Calculated properties

| formula | symmetry | case | functional | remark | result |
|---|---|---|---|---|---|
| C15 LaNi2 | Fd-3m | +1.5% biaxial strain in the (111) plane | r²SCAN | without LO-TO splitting | highest phonon wavenumber at q = 0 (without LO–TO splitting) 210 cm^-1 |
| TaTiSi2 | Cmmm | - | PW91 | doubtful: it includes the strain energy of another functional's geometry | E_f -0.35 eV atom⁻¹ |